We ran DFT-HSE06 on Na3As (space group P63cm) and found that its calculated least direct gap is 0.72 eV and its calculated band gap with spin-orbit coupling is 0.65 eV.